First-principles data

Within WC, In replacing Zn in monoclinic Sc2TiZnN (P2/m) (1 of 6 replaced) is found to have a DOS within ~0.4 eV of EF of 0.584 states/eV per atom.

Within r²SCAN, C replacing N (site 1 of 3) in hexagonal HfNb2N3 (P-6m2) (1 of 24 replaced) is found to have a substitution energy of 1.4 eV.